* bare monoclinic ZrO2(-111), band of the Si-O stretch of O bonded to Si and two Zr (mixed with the skeletal bend at Si bonded to three C and O; one mode per cell) at the reacting site after the step SiMe3(NMe2) → SiMe3* + NMe2*, 1.3 nm² cell: DFT (PBEsol) (remark: not checked against measurements; the product may have lower forms) integrated IR absorption intensity per cell, polarised along the surface normal 170 km/mol
* cubic BN (space group F-43m, no. 216), complex formed by carbon replacing boron and oxygen replacing nitrogen (C<sub>B</sub>–O<sub>N</sub>), charge -1, spin 1/2, about Cs symmetry, nucleus: B with 4 N at 1.52 to 1.59 Å, 2.11 Å from the atom with the most spin, mean of 2 alike: r2SCAN on HSE06 geometries (remark: in a test radical the isotropic part was over 25% off the all-electron value) isotropic component of the boron-11 hyperfine interaction 10.8 MHz, ¹¹B anisotropic hyperfine constant b (A∥ = a + 2b) 0.94 MHz
* 6L WSe<sub>2</sub> (AbA/BcB/CaC/AbA/CaC/BcB), stacking listed bottom to top, anions in uppercase: HSE06-D3(BJ) on r2SCAN+rVV10 geometries (remark: not checked against measurements) potential step (top vacuum minus bottom vacuum) -46.4 mV, 2D sheet polarization normal to the plane (positive toward the top) -0.411 pC/m
* gaseous In(allyl)Me, name: (allyl)(methyl)indium: G0W0@ωB97X-D3(BJ)//ωB97X-D3(BJ) (remark: not checked against measurements) IE of occupied level 13, numbered from the top with degenerate levels merged 21.4 eV, IE of occupied level 14, numbered from the top with degenerate levels merged 23.9 eV, IE of occupied level 15, numbered from the top with degenerate levels merged 24.1 eV, IE of occupied level 16, numbered from the top with degenerate levels merged 24.7 eV